When V3Si on Ga2AsP(110) is calculated with r2SCAN with HSE06 band edges (remark: this method failed a lab check: a barrier's change between two contacts on one III–V crystal; this method failed a lab check: a barrier's change between two nitrides or other such compounds on Si or Ge), the electron barrier is 1.08 eV and the hole barrier is 0.72 eV.